DFT results

FeCd$_{2}$Ag (space group P4/mmm), (001) in-plane biaxial strain of +1% / DFT (LDA) / net magnetization 0.60 Bohr magnetons per atom
AgCu$_{2}$Al (space group Pmm2) / DFT (r2SCAN) / atomic volume 13.7 A^3/atom
FeB (space group P$\bar{6}$m2), (11$\bar{2}$0) in-plane biaxial strain of +1.5% / SCAN / electronic DOS in a window of about ±0.2 eV centered on the Fermi energy 0.407 states/eV per atom / Fermi velocity averaged over the Fermi surface 3.890 10⁵ m/s / strain energy E$_{s}$ 7.209 meV per atom / half-trace of the in-plane stress tensor (compression negative) 9.377 GPa
CuC$_{2}$As$_{3}$ (space group Cmcm) / DFT (LDA) / enthalpy of formation 1.02 eV atom⁻¹